DFT results

PET-OMat-S (machine-learned potential) gives tetragonal CoRuSi2 in P4/mmm an elastic constant C44 of 87.90 GPa, a Poisson's ratio (Hill average) of 0.319, a longitudinal speed of sound in a polycrystal of 6.729 km/s, a transverse speed of sound in a polycrystal of 3.472 km/s and an elastic Debye temperature of 508.8 K.
PET-OMAD-S (machine-learned potential) predicts that PtCuSn2 in P-3m1 has an elastic constant C44 of 47.91 GPa.
PET-OMAD-S (machine-learned potential) gives tetragonal ordered GeS0.2Te0.8 in I4/mmm an elastic constant C44 of 5.66 GPa.
PET-OMat-S (machine-learned potential) predicts that Sn2CGe in R3m has an elastic constant C44 of 30.27 GPa.
optB86b-vdW predicts that CaF2-type Ga2Pt has an elastic constant C44 of 25.36 GPa, a Poisson's ratio (Hill average) of 0.419, a longitudinal speed of sound in a polycrystal of 3.721 km/s, a transverse speed of sound in a polycrystal of 1.391 km/s and an elastic Debye temperature of 180.4 K.
PET-OMat-S (machine-learned potential) predicts that tetragonal Tl2Te5 in I4/m has an elastic constant C44 of 9.24 GPa, a Poisson's ratio (Hill average) of 0.249, a longitudinal speed of sound in a polycrystal of 2.182 km/s, a transverse speed of sound in a polycrystal of 1.261 km/s and an elastic Debye temperature of 124.6 K.
MACE-MPA-0 (machine-learned potential) predicts that rhombohedral ordered NiGe0.25Si0.75 in R3 has an elastic constant C44 of 47.78 GPa.
PET-OMAD-S (machine-learned potential) predicts that TaWN in P3m1 has an elastic constant C44 of 98.89 GPa, a Poisson's ratio (Hill average) of 0.364, a longitudinal speed of sound in a polycrystal of 5.044 km/s, a transverse speed of sound in a polycrystal of 2.330 km/s and an elastic Debye temperature of 336.2 K.